DFT results

| Compound | Functional | Remark | Result |
|---|---|---|---|
| Cu₂As/6H-SiC(0001) metal-semiconductor junction | r2SCAN with HSE06 band edges | this method failed its lab check | n-type barrier height 0.94 eV; p-type barrier height 1.97 eV |
| Zr/AlN(101̄0) metal-semiconductor junction | r2SCAN with HSE06 band edges | this method failed its lab check | n-type barrier height 2.54 eV; p-type barrier height 3.07 eV |
| Sc3CoC4 on GaN(10-10) | r2SCAN with HSE06 band edges | this method failed its lab check | n-type barrier height 0.97 eV; p-type barrier height 2.18 eV |
| Pm-3m ScRh3(110) on R-3c LaAlO3(10-14) | r2SCAN+rVV10 with HSE06 band edges | this method failed a lab check: a barrier's change between two metals on one substrate | n-type barrier height 1.62 eV; p-type barrier height 3.63 eV |
| In(101)–Ca-ended CaSnO₃(010) interface | r2SCAN+rVV10 with HSE06 band edges | - | n-type barrier height 0.31 eV |
| Ta₂AlC/O-terminated diamond(001) metal-semiconductor junction | r2SCAN with HSE06 band edges | this method failed its lab check | n-type barrier height 2.86 eV; p-type barrier height 2.44 eV |
| cubic Sr₃SnO(110)/orthorhombic Ge₂ON₂(110) contact | r2SCAN+rVV10 with HSE06 band edges | this method failed a lab check: a barrier's change between two metals on one substrate | n-type barrier height 1.38 eV; p-type barrier height 3.08 eV |
| orthorhombic CuTe(001)/tetragonal CuInTe₂(001) contact | r2SCAN+rVV10 with HSE06 band edges | this method failed a lab check: a barrier's change between two metals on one substrate | n-type barrier height 0.05 eV; p-type barrier height 0.78 eV |
| orthorhombic Ag₃Sn(001)/tetragonal MgSb₂O₆(100) contact | r2SCAN+rVV10 with HSE06 band edges | this method failed a lab check: a barrier's change between two metals on one substrate | n-type barrier height 0.00 eV; p-type barrier height 3.27 eV |
| Cd/AlGaN₂(0001) metal-semiconductor junction | r2SCAN with HSE06 band edges | this method failed its lab check | n-type barrier height 1.40 eV; p-type barrier height 2.78 eV |
| TiSi on InAs(110) | r2SCAN with HSE06 band edges | this method failed a lab check: a barrier's change between two contacts on one III–V crystal; this method failed a lab check: a barrier's change between two nitrides or other such compounds on Si or Ge | n-type barrier height -0.38 eV; p-type barrier height 0.63 eV |
| P63/mmc Zr(0001) on I-42d CuAlSe2(101) | r2SCAN+rVV10 with HSE06 band edges | this method failed a lab check: a barrier's change between two metals on one substrate | n-type barrier height 0.62 eV; p-type barrier height 1.69 eV |